Simulation summary

LAK run on Mg3CoSi2O8 in Pmc21 (remark: doubtful: it includes the strain energy of another functional's geometry) finished: formation energy = -2.87 eV/atom
PBEsol run on NaLiH4N2 in Fdd2 finished: formation energy = -0.46 eV/atom
PBEsol run on InGaAl2P4 in Pm (remark: doubtful: it includes the strain energy of another functional's geometry) finished: formation energy = -0.42 eV/atom
PBEsol run on Mg3ZnSi4N8 in P1 finished: formation energy = -1.22 eV/atom
PBE run on Ti3Ge2Si4 in C222 finished: formation energy = -0.48 eV/atom
LDA run on Ta2Se3S in P3m1 (remark: doubtful: it includes the strain energy of another functional's geometry) finished: formation energy = -0.91 eV/atom
LDA run on 2H-CuInO2 in P63/mmc finished: formation energy = -1.40 eV/atom
r2SCAN run on In5AlN2Sb4 in Pm finished: formation energy = 0.01 eV/atom
PET-MAD-S 1.6 (machine-learned potential) run on ZnGeN2 in R3m finished: formation energy = -0.19 eV/atom
MACE-MPA-0 (machine-learned potential) run on PtPdGeSi in Pmc21 finished: formation energy = -0.52 eV/atom
LDA run on ordered Sn0.0625Si0.4375Ge0.5 in F-43m finished: formation energy = 0.04 eV/atom
PBE run on In2ScSbSe3Te3 in Imm2 (remark: doubtful: it includes the strain energy of another functional's geometry) finished: formation energy = -0.43 eV/atom